Computed values

| crystal | case | theory | remark | O K-edge absorption threshold (taken at a cross-section of 0.25 Mb) [eV] | O K-edge XAS intensity-weighted average energy (IWAE, 528–548 eV) [eV] | O K-edge XAS peak position (1st of 3 peaks) [eV] | energy of the 2nd of 3 peaks in the O K-edge XANES [eV] | energy of the 3rd of 3 absorption maxima at the oxygen K edge [eV] |
|---|---|---|---|---|---|---|---|---|
| melt-quenched amorphous InGaZnO4 (quench rate 270 K/ps) | O atom (neighbours Zn at 1.89 Å (which has 4 O), Zn at 1.97 Å (5 O), In at 2.09 Å (6 O)), defect-free quenched configuration #2, spectral broadening 1 eV, measured ZnO peak used as the energy calibration standard | r2SCAN with a full core hole | such values missed their lab check; a learned potential made the glass | 531.33 | 538.50 | 533.9 | 538.3 | 544.8 |